formula & space group & case & method & remark & result \\
\hline
ordered TiSi$_{0.5}$Ge$_{0.5}$ & C2/m, monoclinic & neutral Ge vacancy (V$_{\mathrm{Ge}}$), 28-atom cell & GGA-PBEsol & - & electronic DOS in a window of about ±0.4 eV centered on the Fermi energy 0.716 states/eV per atom \\
L12 NbCo$_3$ & - & - & GGA-PBEsol & - & electronic DOS in a window of about ±0.4 eV centered on the Fermi energy 1.037 states/eV per atom \\
CoCu & P-3m1, trigonal & Ag atom occupying a Cu lattice site (Ag$_{\mathrm{Cu}}$) (next to 3 Co and 9 Cu), 16.7% Ag & PBE+rVV10L & - & electronic DOS in a window of about ±0.4 eV centered on the Fermi energy 0.790 states/eV per atom; DOS spin polarization near E$_F$ -58.97 %; net magnetic moment of the simulation cell (spin only) 9.932 Bohr magnetons; highest spin moment of any atom 1.713 Bohr magnetons \\
ScTaC$_2$ & R-3m, rhombohedral & Nb atom occupying a Ta lattice site (Nb$_{\mathrm{Ta}}$), 1 in 7 & GGA-PBE & - & electronic DOS in a window of about ±0.4 eV centered on the Fermi energy 0.160 states/eV per atom \\
KCd13 & Fm-3c & Mg substituting for Cd (12-fold site), 1 in 26 & RPBE & doubtful: the k-mesh, or the interpolation on it, may be too coarse & electronic DOS in a window of about ±0.4 eV centered on the Fermi energy 0.220 states/eV per atom \\
Sr$_2$CrHfO$_6$ & Fm-3m, cubic & Rh atom occupying a Cr lattice site (Rh$_{\mathrm{Cr}}$), 1 in 4 & r²SCAN & doubtful & electronic DOS in a window of about ±0.4 eV centered on the Fermi energy 0.294 states/eV per atom; DOS spin polarization near E$_F$ 95.72 %; net magnetic moment of the simulation cell (spin only) 4.993 Bohr magnetons; highest spin moment of any atom 2.080 Bohr magnetons \\
W3MoSi8 & P2/m & neutral Si vacancy (site 1 of 4), 24-atom cell & r²SCAN & - & electronic DOS in a window of about ±0.4 eV centered on the Fermi energy 0.347 states/eV per atom \\
SrCuP & P63/mmc & Mn substituting for Cu, 1 in 8 & GGA-PBEsol & - & electronic DOS in a window of about ±0.4 eV centered on the Fermi energy 0.261 states/eV per atom; DOS spin polarization near E$_F$ -23.29 %; net magnetic moment of the simulation cell (spin only) 3.916 Bohr magnetons; highest spin moment of any atom 3.249 Bohr magnetons \\
Hf$_5$Zr$_2$N$_7$ & R-3m, rhombohedral & - & optB86b-vdW & - & electronic DOS in a window of about ±0.4 eV centered on the Fermi energy 0.320 states/eV per atom \\
ordered Ga$_{0.8}$Al$_{0.2}$Bi & Cm, monoclinic & Si atom occupying a Ga lattice site (Si$_{\mathrm{Ga}}$) (site 1 of 2), 1 in 12 & GGA-PBEsol & - & electronic DOS in a window of about ±0.4 eV centered on the Fermi energy 0.134 states/eV per atom \\
TaNbCN & P3m1, trigonal & H atom occupying a N lattice site (H$_{\mathrm{N}}$), 25% H & DFT-LDA & - & electronic DOS in a window of about ±0.4 eV centered on the Fermi energy 0.448 states/eV per atom \\
Fe3Pt4Ni5 & P2/m & - & BLYP & - & electronic DOS in a window of about ±0.4 eV centered on the Fermi energy 0.886 states/eV per atom; DOS spin polarization near E$_F$ -52.06 %; highest spin moment of any atom 3.095 Bohr magnetons \\
rock-salt ScP & Fm-3m & - & GGA-PBE & - & electronic DOS in a window of about ±0.4 eV centered on the Fermi energy 0.137 states/eV per atom \\
rock-salt NbC & Fm-3m & neutral C vacancy, 54-atom cell & r²SCAN & - & electronic DOS in a window of about ±0.4 eV centered on the Fermi energy 0.378 states/eV per atom \\
CoPtSi4 & R-3m & Ni substituting for Co, 1 in 4 & r²SCAN & - & electronic DOS in a window of about ±0.4 eV centered on the Fermi energy 0.161 states/eV per atom \\
Fe3Cu3Al2 & R-3m & - & GGA-PBEsol & - & electronic DOS in a window of about ±0.4 eV centered on the Fermi energy 0.808 states/eV per atom; DOS spin polarization near E$_F$ -49.45 %; highest spin moment of any atom 2.424 Bohr magnetons \\
NbW$_2$S$_6$ & - & Cl atom occupying a S lattice site (Cl$_{\mathrm{S}}$) (next to 1 Nb and 2 W) in a sheet, 1 in 30 & GGA-PBEsol & - & electronic DOS in a window of about ±0.4 eV centered on the Fermi energy 0.314 states/eV per atom \\
molybdenum mononitride & P6$_3$/mmc, hexagonal & C atom occupying a N lattice site (C$_{\mathrm{N}}$), 1 in 16 & GGA-PBE & - & electronic DOS in a window of about ±0.4 eV centered on the Fermi energy 0.382 states/eV per atom \\
ordered Si$_{2.5}$Ge$_{0.5}$C$_2$ & Cm, monoclinic & neutral C vacancy (V$_{\mathrm{C}}$) (site 2 of 2), 30-atom cell & GGA-PBE & - & electronic DOS in a window of about ±0.4 eV centered on the Fermi energy 0.117 states/eV per atom \\
W$_2$GeSiO$_8$ & Cmmm, orthorhombic & - & GGA-PBE & - & electronic DOS in a window of about ±0.4 eV centered on the Fermi energy 0.119 states/eV per atom \\
Pt2SSe3 & P3m1 & Sb substituting for Se (site 3 of 3), 8.33% Sb & PBE+D3(BJ) & doubtful: the average over energy may be far from the value at the Fermi level itself, and can even change the other way & electronic DOS in a window of about ±0.4 eV centered on the Fermi energy 0.233 states/eV per atom \\
WMoN2 & P3m1 & neutral Mo vacancy (site 1 of 2), 32-atom cell & DFT-LDA & - & electronic DOS in a window of about ±0.4 eV centered on the Fermi energy 0.347 states/eV per atom \\
TiMo$_3$N$_4$ & P6$_3$/mmc, hexagonal & - & GGA-PBE & - & electronic DOS in a window of about ±0.4 eV centered on the Fermi energy 0.469 states/eV per atom \\
WTaC2 & P-6 & - & GGA-PBEsol & - & electronic DOS in a window of about ±0.4 eV centered on the Fermi energy 0.349 states/eV per atom \\
KAg & P4/mmm & - & RPBE & - & electronic DOS in a window of about ±0.4 eV centered on the Fermi energy 0.188 states/eV per atom \\
Mg3Cu5 & C222 & neutral Cu vacancy (site 2 of 4), 32-atom cell & GGA-PBEsol & - & electronic DOS in a window of about ±0.4 eV centered on the Fermi energy 0.306 states/eV per atom \\
CrFe$_4$B$_2$Si & I4/mcm, tetragonal & - & DFT-LDA & - & electronic DOS in a window of about ±0.4 eV centered on the Fermi energy 1.154 states/eV per atom; DOS spin polarization near E$_F$ -8.18 %; highest spin moment of any atom 0.767 Bohr magnetons \\
TiMoSSe3 & P3m1 & Sb substituting for Se (site 1 of 3), 1 in 12 & PBE+D3(BJ) & - & electronic DOS in a window of about ±0.4 eV centered on the Fermi energy 0.335 states/eV per atom \\
VCr₂SeSTe₄ & - & ultrathin sheet & r²SCAN & - & electronic DOS in a window of about ±0.4 eV centered on the Fermi energy 0.542 states/eV per atom; DOS spin polarization near E$_F$ 15.96 %; highest spin moment of any atom 2.428 Bohr magnetons \\
omega-phase zirconium & - & - & GGA-PBEsol & - & electronic DOS in a window of about ±0.4 eV centered on the Fermi energy 1.047 states/eV per atom \\
zinc-blende Sn$_{0.5}$Ge$_{0.5}$ & - & - & DFT-LDA & - & electronic DOS in a window of about ±0.4 eV centered on the Fermi energy 0.062 states/eV per atom \\
vanadium nitride & P6$_3$/mmc, hexagonal & O atom occupying a N lattice site (O$_{\mathrm{N}}$), 12.5% O & GGA-PBEsol & - & electronic DOS in a window of about ±0.4 eV centered on the Fermi energy 0.362 states/eV per atom \\